product complex in the MoF5 + GeH3F abstraction channel of the gas-phase MoF6 + GeH3 reaction, in the doublet electronic state by ωB97M-V//ωB97X-D3(BJ) (remark: not checked against measurements) => ΔH(298 K) relative to separated reactants -255.9 kJ/mol
the reactant complex of the gas-phase protolysis ScCl2I + HI → ScClI2 + HCl, singlet by PBE0-D3(BJ)//ωB97X-D3(BJ) (remark: not checked against measurements) => ΔH(298 K) relative to separated reactants -59.1 kJ/mol
post-reaction complex for the gas-phase ligand metathesis BH2Br + AlH3 → BH3 + AlH2Br, spin multiplicity 1 by ωB97M-V//ωB97X-D3(BJ) (remark: not checked against measurements) => ΔH(298 K) relative to separated reactants -229.4 kJ/mol
pre-reaction complex of the gas-phase ligand exchange Mo(CH3)Cl4 + Al(CH3)3 → Mo(CH3)2Cl3 + Al(CH3)2Cl, in the doublet electronic state by ωB97M-V//ωB97X-D3(BJ) (remark: not checked against measurements) => ΔH(298 K) relative to separated reactants -36.4 kJ/mol
pre-reaction complex of the gas-phase ligand exchange ReCl5 + Al(CH3)3 → Re(CH3)Cl4 + Al(CH3)2Cl, spin triplet by PW6B95-D3(BJ)//ωB97X-D3(BJ) (remark: not checked against measurements; strong spin-orbit coupling is left out) => ΔH(298 K) relative to separated reactants -37.9 kJ/mol
reactant complex (RC) of the protolysis Al(C2H5)(NH2)2(g) + NH3(g) → Al(NH2)3(g) + C2H6(g), spin multiplicity 1 by ωB97M-V//ωB97X-D3(BJ) (remark: not checked against measurements) => ΔH(298 K) relative to separated reactants -77.2 kJ/mol
pre-reaction complex of the gas-phase ligand exchange BCl(CH3)2 + Al(CH3)3 → B(CH3)3 + Al(CH3)2Cl, spin multiplicity 1 by PBE0-D3(BJ)//ωB97X-D3(BJ) (remark: not checked against measurements) => ΔH(298 K) relative to separated reactants -29.2 kJ/mol
product complex for the gas-phase protonolysis reaction Co(CH2CHCH2)(CO)3 + H2O2 → Co(OOH)(CO)3 + CH3CHCH2, spin multiplicity 1 by r²SCAN-D4//ωB97X-D3(BJ) (remark: not checked against measurements) => ΔH(298 K) relative to separated reactants -6.3 kJ/mol
post-reaction complex for the gas-phase ligand metathesis Ir(CH3)F5 + Al(CH3)3 → Ir(CH3)2F4 + Al(CH3)2F, spin quartet by PBE0-D3(BJ)//ωB97X-D3(BJ) (remark: not checked against measurements; strong spin-orbit coupling is left out) => ΔH(298 K) relative to separated reactants -432.4 kJ/mol
post-reaction complex for the gas-phase ligand metathesis BHCl2 + AlH3 → BH2Cl + AlH2Cl, spin multiplicity 1 by PW6B95-D3(BJ)//ωB97X-D3(BJ) (remark: not checked against measurements) => ΔH(298 K) relative to separated reactants -215.3 kJ/mol
post-reaction complex for the gas-phase ligand metathesis GeH4 + Al(CH3)2Cl → GeH3Cl + AlH(CH3)2, spin multiplicity 1 by PBE0-D3(BJ)//ωB97X-D3(BJ) (remark: not checked against measurements) => ΔH(298 K) relative to separated reactants 67.0 kJ/mol
post-reaction complex for the gas-phase ligand metathesis AlHF2 + SiH4 → AlH2F + SiH3F, spin multiplicity 1 by PBE0-D3(BJ)//ωB97X-D3(BJ) (remark: not checked against measurements) => ΔH(298 K) relative to separated reactants 12.4 kJ/mol
post-reaction complex for the gas-phase ligand metathesis GeCl3CH3 + Al(CH3)3 → GeCl2(CH3)2 + Al(CH3)2Cl, spin multiplicity 1 by r²SCAN-D4//ωB97X-D3(BJ) (remark: not checked against measurements) => ΔH(298 K) relative to separated reactants -154.0 kJ/mol
reactant complex of the gas-phase ligand exchange Ni(acac)2 + Al(CH3)3 → Ni(acac)(CH3) + Al(acac)(CH3)2, triplet; acac: acetylacetonate by PW6B95-D3(BJ)//ωB97X-D3(BJ) (remark: not checked against measurements; a ground state's spin is unsure) => ΔH(298 K) relative to separated reactants -110.0 kJ/mol
product complex of the gas-phase protolysis Pt(CH3)3Cp + CH3C(O)OH → Pt(CH3C(O)O)(CH3)2Cp + CH4, spin multiplicity 1 by PBE0-D3(BJ)//ωB97X-D3(BJ) (remark: not checked against measurements) => ΔH(298 K) relative to separated reactants -19.8 kJ/mol
product complex in the Co(PF3)4 + H2O abstraction channel of the gas-phase CoH(PF3)4 + OH reaction, in the doublet electronic state by r²SCAN-D4//ωB97X-D3(BJ) (remark: not checked against measurements) => ΔH(298 K) relative to separated reactants -209.7 kJ/mol